First-principles data

[r²SCAN+rVV10] a 2-atom Ru cluster on monolayer MoTe2, lowest form found, unreacted with the surface (remark: this method missed its lab check; rests on an intact structure that is metastable against reacting with the surface; the flat form isn't level): energy per atom relative to the bulk metal = 3.75 eV, binding energy per atom against free atoms (positive if bound) = 2.92 eV
[rev-vdW-DF2] a 4-atom Co cluster on bare Si(100), with buckled dimers (p(2×2)), lowest form found, unreacted with the surface (remark: the same calculation in r2SCAN+rVV10 missed its lab check; an atom lies within the surface; rests on an intact structure that is metastable against reacting with the surface; its magnetic state differs between methods; the flat form isn't level): energy per atom relative to the bulk metal = 0.39 eV, energy to split into adsorbed clusters of 2 and 2 atoms = 2.12 eV